We ran HSE on the complex formed by interstitial H and a Ti-on-Hf substitution in HfZrO4 (Pc) (polar orthorhombic phase, Hf and Zr in alternate (001) planes, charge 0, spin 1/2, about C1 symmetry, nucleus: Hf with 7 O at 2.02 to 2.26 Å, 3.99 Å from the atom with the most spin) (remark: hardly checked against measurements for such a metal; the isotropic part lacks core polarization) and found that its ¹⁷⁷Hf Fermi contact hyperfine interaction is 1.28 MHz and its ¹⁷⁷Hf anisotropic hyperfine parameter b (A∥ = a + 2b) is 0.12 MHz. When atomic H adsorbed on Al-terminated RuAl(100) precovered with 2.5 (EtCp) per nm² (slab area 1.61 × 10⁻¹⁴ cm² per cell) is calculated with RPBE//rev-vdW-DF2 (remark: the same calculation in rev-vdW-DF2 missed its lab check on clean surfaces; the layer rearranges into a higher form than its reference, and a lower one may exist; the search may have missed a lower arrangement of the layer), the H2(g)-referenced formation energy is 0.64 eV. We ran HSE06 on r2SCAN geometries on a Ga atom (bonded to 6 O; 3.85 Å from the defect) at interstitial H (charge -1; as H on metal; nearest metals In at 1.8 Å, In at 2.1 Å, In at 2.3 Å, In at 2.8 Å and In at 3.5 Å) in amorphous In-Ga oxide (In:Ga = 3:1) (remark: such values missed their lab check; a learned potential made the glass; usually not the lowest form at this charge) and found that its ⁷¹Ga quadrupole coupling constant (C_Q) is 11.2 MHz. When near-interfacial interstitial C in a stack of nitrided SiO2 on the polar faces of 4H-SiC (0.6 Å into the amorphous SiO2 from interface 2, the C face, (000-1), of 4H-SiC against nitrided SiO2, bonded to 1 C + 1 O at charge +2, bonded to 1 C + 1 O + 1 Si at charge -2) is calculated with HSE (remark: one site in one model), the net spin polarization N↑ − N↓ in charge state +1 is 1 Bohr magnetons, the closest-neighbor bond length of the C atom, to O, charge state +1 is 1.201 Å, the net atomic charge on the C atom from IAO population analysis, charge state +1 is 0.16 e and the maximum Hirshfeld spin moment on a single atom (O), charge state +1 is 0.39 Bohr magnetons. When interstitial Na in Ti2N (P42/mnm) is calculated with r²SCAN (remark: not checked against measurements), the solution energy of Na relative to bulk Na is 6.16 eV. We ran HSE06 ΔSCF on a Zr atom (bonded to 1 F at 2.13 Å and 6 O at 2.13 to 2.34 Å; bonded to the added F; 1.6 Å into the orthorhombic Hf0.5Zr0.5O2 from the interface) at an O vacancy with added F (charge 0; spin moment 1 μB; 0.7 Å into the orthorhombic Hf0.5Zr0.5O2 from the interface) in a stack of Hf0.5Zr0.5O2 (orthorhombic, (100) orientation) on SiO2 (amorphous) (remark: atoms' shifts narrowly missed their lab check; one small model of the interface; the alloy is an ordered stand-in; the mean of any spin-split line) and found that its Zr 3d core-level shift relative to the same atom in the defect-free structure is -1.51 eV. We ran r2SCAN+rVV10 on a shorted capacitor of tetragonal (P4mm) PbZr0.5Ti0.5O3 (001) between Ni(001) electrodes (16 cation planes thick, ending in (Zr,Ti)O2 below and PbO above, ordered alloy, fcc Ni strained to fit the film, single domain) (remark: not checked against measurements) and found that its electrode ε2 (lower principal value, matched to film, tensile +) is 2.8 % and its higher principal epitaxial strain of the electrode on the film (tensile positive) is 2.8 %. We ran harmonic transition-state theory on rev-vdW-DF2 on the reaction Si2H6* → SiH3SiH2* + H* on Si-terminated Mo3Si(110) precovered with 7.4 Br per nm² (1.35 nm² cell) (remark: this method missed its lab check on clean surfaces' barriers; the layer rearranges into a higher form than its reference, and a lower one may exist) and found that its decadic logarithm of the forward rate coefficient in s⁻¹ at 200 °C is 1.9, its decadic logarithm of the forward rate coefficient in s⁻¹ at 300 °C is 3.4, its decadic logarithm of the forward rate coefficient in s⁻¹ at 400 °C is 4.6 and its log₁₀ of the reaction probability per gas-surface collision at 300 °C, without blocking by the layer is -9.2.